Computed values

## CdSrF4(11-20) (R-3m), slab thickness = 4.0 Å
PBEsol results
ionization potential: 7.11 eV

## BiSbTe3, ultrathin sheet
r²SCAN+rVV10 results
ionization potential: 5.29 eV

## ordered In0.75Ga0.25Se (P2_1/m), ultrathin sheet, 1L
HSE06@PBE results
remark: doubtful
ionization potential: 6.45 eV

## magnesium metavanadate(010) (C2/m), slab thickness = 3.5 Å
PBE results
ionization potential: 7.35 eV

## Ga2AlP3 (Imm2), (100) surface, 11.7 Å film
HSE06@PBE results
ionization potential: 5.93 eV

## boron nitride (Fmm2), ultrathin sheet, 5-layer-thick film
HSE06@PBE results
ionization potential: 6.68 eV

## indium(III) phosphide(110), slab thickness = 12.6 Å
PBE results
ionization potential: 5.19 eV
expt.: ionisation energy 5.77 eV (single crystal, (110) face, 1x1 surface)

## ilmenite-type zinc metastannate(0001), slab thickness = 4.8 Å
WC results
ionization potential: 6.59 eV

## Ga2AlAs3(010) (Cmc2_1), slab thickness = 6.9 Å
r²SCAN results
ionization potential: 5.36 eV

## thortveitite-type indium germanate(110) (C2/m), slab thickness = 15.7 Å
PBE0@PBE results
ionization potential: 9.17 eV

## aluminum oxide(010) (Pnnm), slab thickness = 14.6 Å
PBE+D3(BJ) results
ionization potential: 7.39 eV

## yttrium orthophosphate, thin (100)-oriented layer, ≈10 Å thick, O → Se substitution at the outermost O sites
r²SCAN results
ionization potential: 4.80 eV

## BiSbSTe2 (R3m), ultrathin sheet, 3-layer-thick film
r²SCAN+D3(BJ) results
remark: doubtful
ionization potential: 4.05 eV

## WSSe, point defect S_Se⁰ in a sheet, supercell of 36 atoms
PBE results
remark: doubtful
ionization potential: 5.80 eV

## BiAgOTe(100) (P4/nmm), slab thickness = 8.1 Å
PBE results
ionization potential: 4.05 eV

## Cd3Se2S (Cmc21), (010) surface, 7.4 Å film
r²SCAN results
ionization potential: 6.04 eV

## zirconium dioxide(100) (Pca2_1), slab thickness = 5.3 Å
PBE results
ionization potential: 7.27 eV

## mercuric selenide(10-10) (P3_221), slab thickness = 8.7 Å
PBE results
ionization potential: 5.56 eV
expt.: HgSe (F-43m): ionisation energy 5.8 eV (photoelectric threshold)

## lonsdaleite (carbon) (P6_3/mmc), (0001) slab, H-capped slab of thickness 6.2 Å
HSE06@PBE results
ionization potential: 4.12 eV

## gallium tantalate(110) (I4_1/amd), slab thickness = 6.8 Å
r²SCAN+D3(BJ)+SOC results
ionization potential: 7.91 eV

## scandia(0001) (P-3m1), slab thickness = 11.1 Å
PBE results
ionization potential: 6.96 eV

## GaIn5P6(10-10) (P31m), slab thickness = 18.7 Å
PW91 results
ionization potential: 5.16 eV

## 1T-hafnium diselenide, ultrathin sheet, 2-layer-thick film
r²SCAN results
ionization potential: 5.79 eV

## β-silver(I) telluride(010), slab thickness = 6.8 Å
PBE results
ionization potential: 4.82 eV

## SnSeS(110) (Imma), slab thickness = 5.4 Å
LDA results
ionization potential: 5.77 eV

## 2H-germanium(11-20), H-capped slab of thickness 10.0 Å
LDA results
ionization potential: 4.53 eV

## ordered Zr0.5Ti0.5O2, thin (001)-oriented layer, film thickness ca. 8 Å, Miller indices {001} in the underlying tetragonal lattice, Se substitution at the outermost O positions
PBEsol results
ionization potential: 6.20 eV

## antimony(III) telluride (R-3m), ultrathin sheet, 2-layer-thick film
vdW-DF-cx results
ionization potential: 4.72 eV

## GaIn2Sb3(100) (I-4m2), slab thickness = 6.9 Å
PBE results
ionization potential: 4.56 eV

## Li4NCl(11-20) (R-3m), slab thickness = 5.4 Å
revPBE results
ionization potential: 2.64 eV

## Al2GaAs3(11-20) (P3m1), slab thickness = 6.0 Å
PBE results
ionization potential: 5.17 eV

## Zn2CuAs2O8(001) (P-1), slab thickness = 12.6 Å
r²SCAN+D3(BJ) results
ionization potential: 7.74 eV